Within r²SCAN, In migration by the interstitial mechanism in Ta4N3 (I4/mmm) (vacancy-ordered rock-salt structure) is found to have a Bader charge on In in the most stable configuration of -0.69 e, a m_In, lowest-energy state of 0 μ_B, a ΔV_rel (ground state) of 21.1 Å3, a d_min(In-Ta) in the lowest-energy configuration of 2.48 Å and a d_min(In-N) in the lowest-energy configuration of 3.00 Å.
Within r²SCAN, Re incorporated on the In sublattice (Re_In) in bixbyite In2O3 (charge +4, on the In site with 6 O at 2.13 to 2.23 Å, atom: In with 6 O at 2.11 to 2.48 Å, 3.5 Å from the defect) is found to have a net Bader charge on In in the ground state of 1.93 e and a change in In Bader charge relative to the perfect crystal of -0.01 e.